Calculated properties

formula; space group; theory; result
MgPdAl intermetallic; Imma; r²SCAN; "per-atom electron population of the occupied Pd(4d) states 9.4; DOS-weighted average of E − EF over occupied Pd 4d states -3.68 eV; per-atom electron population of the occupied Al(3p) states 2.8; DOS-weighted average of E − EF over occupied Al 3p states -3.34 eV"
RbCuSbCl6; P1; r²SCAN+U+rVV10; "per-atom electron population of the occupied Rb(4p) states 6.0; centre of gravity of the occupied Rb 4p states with respect to the top of the valence band -8.95 eV; per-atom electron population of the occupied Cu(3d) states 9.3; centre of gravity of the occupied Cu 3d states with respect to the top of the valence band -3.43 eV; per-atom electron population of the occupied Sb(5s) states 1.9; centre of gravity of the occupied Sb 5s states with respect to the top of the valence band -7.10 eV"
CrRh5Ir2 intermetallic; I4/mmm; r²SCAN; "per-atom electron population of the occupied Cr(3d) states 4.9; DOS-weighted average of E − EF over occupied Cr 3d states -2.22 eV; per-atom electron population of the occupied Rh(4d) states 8.2; DOS-weighted average of E − EF over occupied Rh 4d states -3.18 eV; per-atom electron population of the occupied Ir(5d) states 7.8; DOS-weighted average of E − EF over occupied Ir 5d states -3.72 eV"
Ni2RhZnC; P4/mmm; r²SCAN; "per-atom electron population of the occupied C(2p) states 3.4; DOS-weighted average of E − EF over occupied C 2p states -6.11 eV"
ramanite-(Cs) (CsB5O6(OH)4·2H2O); -; r²SCAN+rVV10; "per-atom electron population of the occupied O(2p) states 4.9; centre of gravity of the occupied O 2p states with respect to the top of the valence band -2.74 eV"
magnesium zinc sulfide (MgZn3S4); I-42m; r²SCAN; "per-atom electron population of the occupied Zn(3d) states 10; centre of gravity of the occupied Zn 3d states with respect to the top of the valence band -5.88 eV; per-atom electron population of the occupied S(3p) states 5.3; centre of gravity of the occupied S 3p states with respect to the top of the valence band -2.22 eV"
Rh8Pt2Sn intermetallic; C2/m; r²SCAN; "per-atom electron population of the occupied Rh(4d) states 8.2; DOS-weighted average of E − EF over occupied Rh 4d states -2.85 eV; per-atom electron population of the occupied Pt(5d) states 8.8; DOS-weighted average of E − EF over occupied Pt 5d states -3.82 eV; per-atom electron population of the occupied Sn(5s) states 1.3; DOS-weighted average of E − EF over occupied Sn 5s states -8.84 eV"
Ta3Au4 intermetallic; I4/mmm; r²SCAN; "per-atom electron population of the occupied Ta(5d) states 4.1; DOS-weighted average of E − EF over occupied Ta 5d states -2.66 eV; per-atom electron population of the occupied Au(5d) states 9.5; DOS-weighted average of E − EF over occupied Au 5d states -5.63 eV"
C6H6IKO4S; P21/c; r²SCAN+rVV10; "per-atom electron population of the occupied O(2p) states 4.9; centre of gravity of the occupied O 2p states with respect to the top of the valence band -2.98 eV; per-atom electron population of the occupied S(3p) states 1.5; centre of gravity of the occupied S 3p states with respect to the top of the valence band -6.49 eV; per-atom electron population of the occupied I(5p) states 4.9; centre of gravity of the occupied I 5p states with respect to the top of the valence band -1.28 eV"
lanthanum platinum germanide (LaPt3Ge); I4mm; r²SCAN; "per-atom electron population of the occupied Ge(4s) states 1.4; DOS-weighted average of E − EF over occupied Ge 4s states -9.81 eV; per-atom electron population of the occupied Ge(4p) states 2.7; DOS-weighted average of E − EF over occupied Ge 4p states -4.41 eV"
Ra4SbBr4; C2/m; r²SCAN+rVV10; "per-atom electron population of the occupied Sb(5s) states 1.8; DOS-weighted average of E − EF over occupied Sb 5s states -9.05 eV; per-atom electron population of the occupied Sb(5p) states 5.0; DOS-weighted average of E − EF over occupied Sb 5p states -2.33 eV; per-atom electron population of the occupied Br(4p) states 5.8; DOS-weighted average of E − EF over occupied Br 4p states -5.81 eV"
sodium indium protactinium telluride (NaIn2PaTe4); P2/m; r²SCAN+rVV10; "per-atom electron population of the occupied In(5s) states 1.7; DOS-weighted average of E − EF over occupied In 5s states -3.85 eV; per-atom electron population of the occupied In(5p) states 1.3; per-atom electron population of the occupied Pa(6d) states 2.8; per-atom electron population of the occupied Pa(5f) states 1.8; DOS-weighted average of E − EF over occupied Pa 5f states -1.03 eV"
AuInS2; Ibam; r²SCAN+rVV10; "per-atom electron population of the occupied Au(5d) states 9.6; centre of gravity of the occupied Au 5d states with respect to the top of the valence band -3.05 eV; per-atom electron population of the occupied In(5s) states 1.0; centre of gravity of the occupied In 5s states with respect to the top of the valence band -6.52 eV; per-atom electron population of the occupied In(5p) states 1.5; per-atom electron population of the occupied S(3p) states 4.6"
barium strontium iridium oxide (Ba4SrIr3O12); C2/m; r²SCAN; "per-atom electron population of the occupied Ba(5p) states 5.9; DOS-weighted average of E − EF over occupied Ba 5p states -12.43 eV; per-atom electron population of the occupied Ir(5d) states 6.4; DOS-weighted average of E − EF over occupied Ir 5d states -4.57 eV; per-atom electron population of the occupied O(2p) states 5.0; DOS-weighted average of E − EF over occupied O 2p states -3.76 eV"
MgRh3Ga2 intermetallic; P-3m1; r²SCAN; "per-atom electron population of the occupied Rh(4d) states 8.5; DOS-weighted average of E − EF over occupied Rh 4d states -2.56 eV; per-atom electron population of the occupied Ga(4s) states 1.1; DOS-weighted average of E − EF over occupied Ga 4s states -7.49 eV; per-atom electron population of the occupied Ga(4p) states 2.2; DOS-weighted average of E − EF over occupied Ga 4p states -3.90 eV"
La2IrZn16 intermetallic; R3m; r²SCAN; "per-atom electron population of the occupied Zn(3d) states 10; DOS-weighted average of E − EF over occupied Zn 3d states -7.58 eV"
LaNiSn3 intermetallic; Pmn21; r²SCAN; "per-atom electron population of the occupied Sn(5s) states 1.5; DOS-weighted average of E − EF over occupied Sn 5s states -7.46 eV; per-atom electron population of the occupied Sn(5p) states 2.6; DOS-weighted average of E − EF over occupied Sn 5p states -2.90 eV"
C4H9NO3; P212121; r²SCAN+rVV10; "per-atom electron population of the occupied C(2p) states 2.5; centre of gravity of the occupied C 2p states with respect to the top of the valence band -4.68 eV; per-atom electron population of the occupied H(1s) states 0.6; centre of gravity of the occupied H 1s states with respect to the top of the valence band -5.25 eV; per-atom electron population of the occupied O(2p) states 4.7; centre of gravity of the occupied O 2p states with respect to the top of the valence band -2.68 eV"
ZrPdP; P-62m; r²SCAN; "per-atom electron population of the occupied Zr(4d) states 3.2; DOS-weighted average of E − EF over occupied Zr 4d states -3.06 eV; per-atom electron population of the occupied Pd(4d) states 9.1; DOS-weighted average of E − EF over occupied Pd 4d states -4.28 eV; per-atom electron population of the occupied P(3p) states 3.7; DOS-weighted average of E − EF over occupied P 3p states -4.89 eV"
Hf4Fe5Al intermetallic; P4/mmm; r²SCAN; "per-atom electron population of the occupied Hf(5d) states 3.1; DOS-weighted average of E − EF over occupied Hf 5d states -2.35 eV; per-atom electron population of the occupied Fe(3d) states 6.9; DOS-weighted average of E − EF over occupied Fe 3d states -1.85 eV; per-atom electron population of the occupied Al(3p) states 2.4; DOS-weighted average of E − EF over occupied Al 3p states -3.75 eV"
Y2ZnIn3; Pmm2; r²SCAN; "per-atom electron population of the occupied Y(4d) states 2.3; DOS-weighted average of E − EF over occupied Y 4d states -1.93 eV; per-atom electron population of the occupied Zn(3d) states 9.9; DOS-weighted average of E − EF over occupied Zn 3d states -7.56 eV; per-atom electron population of the occupied In(5s) states 1.1; DOS-weighted average of E − EF over occupied In 5s states -6.33 eV"
RhIrIn2 intermetallic; Fm-3m; r²SCAN; "per-atom electron population of the occupied Rh(4d) states 8.5; DOS-weighted average of E − EF over occupied Rh 4d states -2.61 eV; per-atom electron population of the occupied Ir(5d) states 8.2; DOS-weighted average of E − EF over occupied Ir 5d states -2.85 eV; per-atom electron population of the occupied In(5s) states 0.9; DOS-weighted average of E − EF over occupied In 5s states -7.28 eV"
Ca2CuAu3Al4 intermetallic; P-4m2; r²SCAN; "per-atom electron population of the occupied Cu(3d) states 9.8; DOS-weighted average of E − EF over occupied Cu 3d states -3.27 eV; per-atom electron population of the occupied Au(5d) states 9.6; DOS-weighted average of E − EF over occupied Au 5d states -5.61 eV; per-atom electron population of the occupied Al(3p) states 2.6; DOS-weighted average of E − EF over occupied Al 3p states -3.06 eV"
CaY2Ga6 intermetallic; P6/mmm; r²SCAN; "per-atom electron population of the occupied Y(4d) states 1.9; DOS-weighted average of E − EF over occupied Y 4d states -1.99 eV; per-atom electron population of the occupied Ga(4s) states 1.0; DOS-weighted average of E − EF over occupied Ga 4s states -7.09 eV; per-atom electron population of the occupied Ga(4p) states 2.5; DOS-weighted average of E − EF over occupied Ga 4p states -2.70 eV"
Ba2Fe11Ge2O22; P-3m1; r²SCAN+U; "per-atom electron population of the occupied Ba(5p) states 5.9; DOS-weighted average of E − EF over occupied Ba 5p states -12.59 eV; per-atom electron population of the occupied Fe(3d) states 5.7; DOS-weighted average of E − EF over occupied Fe 3d states -7.21 eV; per-atom electron population of the occupied Ge(4s) states 0.5; DOS-weighted average of E − EF over occupied Ge 4s states -9.08 eV"
CaPd3Sn2 intermetallic; P6/mmm; r²SCAN; "per-atom electron population of the occupied Pd(4d) states 9.4; DOS-weighted average of E − EF over occupied Pd 4d states -3.28 eV; per-atom electron population of the occupied Sn(5s) states 1.4; DOS-weighted average of E − EF over occupied Sn 5s states -8.16 eV; per-atom electron population of the occupied Sn(5p) states 2.9; DOS-weighted average of E − EF over occupied Sn 5p states -3.53 eV"
H9Si3N; P-1; r²SCAN+rVV10; "per-atom electron population of the occupied N(2p) states 4.6; centre of gravity of the occupied N 2p states with respect to the top of the valence band -3.58 eV; per-atom electron population of the occupied H(1s) states 1.1; centre of gravity of the occupied H 1s states with respect to the top of the valence band -3.31 eV; per-atom electron population of the occupied Si(3p) states 2.1; centre of gravity of the occupied Si 3p states with respect to the top of the valence band -3.08 eV"
samarium tin fluoride (SmSnF7); P21/c; r²SCAN; "per-atom electron population of the occupied F(2p) states 5.6; centre of gravity of the occupied F 2p states with respect to the top of the valence band -1.48 eV"
Pa2Os2In; P4/mbm; r²SCAN; "per-atom electron population of the occupied Pa(6d) states 3.1; DOS-weighted average of E − EF over occupied Pa 6d states -3.04 eV; per-atom electron population of the occupied Pa(5f) states 1.7; DOS-weighted average of E − EF over occupied Pa 5f states -1.48 eV; per-atom electron population of the occupied Os(5d) states 6.8; DOS-weighted average of E − EF over occupied Os 5d states -2.49 eV"
BaCo(PO4)2; R-3; r²SCAN+U; "per-atom electron population of the occupied Ba(5p) states 6.0; centre of gravity of the occupied Ba 5p states with respect to the top of the valence band -10.14 eV; per-atom electron population of the occupied Co(3d) states 6.9; centre of gravity of the occupied Co 3d states with respect to the top of the valence band -3.66 eV; per-atom electron population of the occupied P(3p) states 1.0; centre of gravity of the occupied P 3p states with respect to the top of the valence band -4.91 eV"
La5In2Sb; I4/mcm; r²SCAN; "per-atom electron population of the occupied In(5p) states 2.1; DOS-weighted average of E − EF over occupied In 5p states -1.29 eV; per-atom electron population of the occupied Sb(5s) states 1.5; DOS-weighted average of E − EF over occupied Sb 5s states -9.43 eV; per-atom electron population of the occupied Sb(5p) states 3.7; DOS-weighted average of E − EF over occupied Sb 5p states -2.77 eV"
Rb3Y3NpTe8; R-3m; r²SCAN+rVV10; "per-atom electron population of the occupied Rb(4p) states 6.0; centre of gravity of the occupied Rb 4p states with respect to the top of the valence band -11.08 eV; per-atom electron population of the occupied Y(4d) states 1.8; per-atom electron population of the occupied Np(6d) states 2.3; per-atom electron population of the occupied Np(5f) states 4.0; centre of gravity of the occupied Np 5f states with respect to the top of the valence band -1.00 eV"